Calculated properties

formula	symmetry	theory	incompressibility [GPa]	experiment
BaPdO<sub>3</sub> (barium palladium oxide)	P6<sub>3</sub>22	DFT-PBEsol	92	-
Cd<sub>3</sub>MgSeS<sub>3</sub>	Amm2	DFT (LDA)	63	-
KLiTe (potassium lithium telluride)	P-6m2	PET-MAD-S 1.6+D3(BJ) (machine-learned potential)	20	-
SrSiN<sub>2</sub>	I-42d	PET-OMat-S+D3(BJ) (machine-learned potential)	137	-
LaPt2Mg2	P4/mmm	MACE-MPA-0 (machine-learned potential)	78	-
Pt-Cu compound PtCu<sub>4</sub>	I4/m	PET-OMAD-S (machine-learned potential)	174	-
InAgSSe	R-3m	DFT-PBEsol	32	-
Hf-Ni-Ga compound HfNiGa	I4mm	MACE-MPA-0 (machine-learned potential)	131	-
CsCaAs (cesium calcium arsenide)	P4/nmm	PET-OMAD-S (machine-learned potential)	22	-
Mn<sub>2</sub>BaSb<sub>2</sub>O	P4/mmm	DFT-PBEsol	62	-
SnGe<sub>3</sub>S<sub>8</sub>	P-4	DFT-PBEsol	19	-
AlIn<sub>3</sub>O<sub>4</sub> (aluminum indium oxide)	Amm2	DFT-PBEsol	96	-
Hf-Nb-Mo compound HfNb<sub>2</sub>Mo	Immm	DFT-PBEsol	175	-
Zr<sub>3</sub>InB (zirconium indium boride)	Pm-3m	optPBE-vdW	113	-
V<sub>2</sub>CSb	P6<sub>3</sub>/mmc	DFT-PBEsol	164	-
Na<sub>2</sub>SiP<sub>2</sub>	Ibam	MACE-MPA-0 (machine-learned potential)	34	-
Pb<sub>3</sub>HgSn<sub>2</sub>S<sub>6</sub> (lead mercury tin sulfide)	C2/m	DFT-PBEsol	46	-
Mg<sub>2</sub>Ge<sub>3</sub>S<sub>3</sub>Se<sub>2</sub>	R-3m	DFT-PBEsol	70	-
GaSbSe<sub>4</sub>	P-42c	optB88-vdW	16	-
Rh-Ag compound RhAg<sub>2</sub>	I4/mmm	PET-OMat-S (machine-learned potential)	124	-
Ga2Al2Sb3P7	Imm2	SevenNet-0 (machine-learned potential)	60	-
Ir-Au compound Ir<sub>2</sub>Au	I4/mmm	DFT-PBEsol	274	-
SrPbSn<sub>2</sub>O<sub>6</sub> (strontium lead tin oxide)	R3	MACE-MPA-0 (machine-learned potential)	92	-
Y2Fe4Si3Ge	Amm2	DFT-r2SCAN	146	-
V2MoFe	Fm-3m	HSEsol	267	-
Pd-Sn compound PdSn<sub>2</sub>	Fm-3m	DFT-PBEsol	93	-
Al4Te3S	Cm	PET-MAD-S 1.6+D3(BJ) (machine-learned potential)	26	-
Mg-Hf-Zr compound Mg<sub>3</sub>Hf<sub>4</sub>Zr<sub>2</sub>	P-1	DFT-r2SCAN	78	-
FeGeO3	Pmma	rVV10	71	FeGeO3 (phase not stated): bulk modulus 90 GPa
RbInBr3	Imm2	DFT-PBEsol	6	-
Ga<sub>3</sub>PAs<sub>2</sub>	Imm2	DFT-r2SCAN	78	-
InAlSe2	C2/c	DFT-PBEsol	22	-